When BaTa2O6 (P-31m) (at 600 K) is calculated with DFT (r2SCAN), the a-axis lattice thermal conductivity is 2.1 W/mK, the κ_lat (b axis) is 2.1 W/mK and the c-axis lattice thermal conductivity is 1.0 W/mK.
When melilite-type Ba2ZnGe2O7 (at 600 K) is calculated with DFT (r2SCAN), the a-axis lattice thermal conductivity is 1.4 W/mK, the κ_lat (b axis) is 1.4 W/mK and the c-axis lattice thermal conductivity is 1.1 W/mK.